First-principles data

HSE06 on r²SCAN geometries gives an In atom (bonded to 6 O at 2.11 to 2.54 Å) in amorphous In-Ga-Zn oxide (In:Ga:Zn = 4:1:1) (defect-free, quenched sample 7) (remark: such values missed their lab check, which had only other elements; a learned potential made the glass) a quadrupole coupling constant C_Q of ¹¹⁵In of 185 MHz.
LAK on r²SCAN geometries gives an In atom (with a share of the trapped electrons; neighbours O at 2.13, 2.19 and 2.28 Å; nearest metal Ga at 3.42 Å; 2.4 Å from the defect) at interstitial H (charge -1; as a hydroxyl; nearest metals In at 2.4 Å, Ga at 2.4 Å, Ga at 2.5 Å, Ga at 2.8 Å and Ga at 3.1 Å) in amorphous indium gallium oxide with an atomic In:Ga ratio of 1:1 (remark: such values missed their lab check, which had only other elements; a learned potential made the glass; it may ionize in a larger cell; metals trap two of the electrons, and in HSE06 such forms are almost never as stable as charge +1) a quadrupole coupling constant C_Q of ¹¹⁵In of -308 MHz and an electric field gradient asymmetry parameter of 0.21.
LAK on r²SCAN geometries predicts that an In atom (bonded to 6 O; 2.31 Å from the defect) at an O vacancy (charge +2; the missing O was bonded to 3 In and 1 Zn; nearest metals In at 2.3 Å, In at 2.3 Å, Zn at 2.5 Å, In at 2.5 Å and Ga at 3.4 Å) in In-Ga-Zn oxide (amorphous, 3:2:1 metal atomic ratio) (remark: such values missed their lab check, which had only other elements; a learned potential made the glass; includes a lasting rearrangement of the glass) has a quadrupole coupling constant C_Q of ¹¹⁵In of -222 MHz.
DFT (r2SCAN) predicts that an In atom (bonded to 6 O at 2.07 to 2.33 Å) in amorphous indium zinc oxide with an atomic In:Zn ratio of 1:3 (defect-free, melt-quenched sample 5) (remark: such values missed their lab check, which had only other elements; a learned potential made the glass) has a quadrupole coupling constant C_Q of ¹¹⁵In of -164 MHz and an electric field gradient asymmetry parameter of 0.51.
HSE06 on r²SCAN geometries gives an In atom (bonded to 6 O; 2.72 Å from the defect) at interstitial H (charge +1; as a hydroxyl; nearest metals Zn at 2.4 Å, In at 2.5 Å, In at 2.6 Å, In at 2.7 Å and In at 3.0 Å) in In-Ga-Zn oxide (amorphous, 5:1:6 metal atomic ratio) (remark: such values missed their lab check, which had only other elements; a learned potential made the glass; the structure isn't a minimum in HSE06; the sign means little, as η is near 1) a quadrupole coupling constant C_Q of ¹¹⁵In of -63 MHz.
HSE06 on r²SCAN geometries predicts that an In atom (bonded to 6 O at 2.09 to 2.42 Å) in amorphous indium zinc oxide with an atomic In:Zn ratio of 2:1 (defect-free, melt-quenched sample 3) (remark: such values missed their lab check, which had only other elements; a learned potential made the glass) has a quadrupole coupling constant C_Q of ¹¹⁵In of -216 MHz.
LAK on r²SCAN geometries gives an In atom (bonded to 5 O and 1 H; to 6 O without the defect; 2.04 Å from the defect) at an O vacancy holding one H (charge -1; as H on metal; the missing O was bonded to 3 In and 1 Zn; nearest metals In at 1.8 Å, In at 2.2 Å, Zn at 2.2 Å, In at 2.3 Å and Zn at 3.7 Å) in In-Ga-Zn oxide (amorphous, 2:1:2 metal atomic ratio) (remark: such values missed their lab check, which had only other elements; a learned potential made the glass; it may ionize in a larger cell; metals trap two of the electrons, and in HSE06 such forms are almost never as stable as charge +1) a quadrupole coupling constant C_Q of ¹¹⁵In of 103 MHz.
HSE06 on r²SCAN geometries predicts that an In atom (bonded to 5 O at 2.08 to 2.34 Å) in In-Ga-Zn oxide (amorphous, 1:4:1 metal atomic ratio) (defect-free, melt-quenched sample 4) (remark: such values missed their lab check, which had only other elements; a learned potential made the glass) has a quadrupole coupling constant C_Q of ¹¹⁵In of -275 MHz.